Computed values

| compound | space group | functional | remark | calculated band gap [eV] |
|---|---|---|---|---|
| Pb2MgCaP4 | Aem2 | SCAN+rVV10 | doubtful: the gap is so narrow that the bands may be crossed or inverted | 0.08 |
| PbZnCu2S4 | P-42m | GGA-PBEsol | - | 0.00 |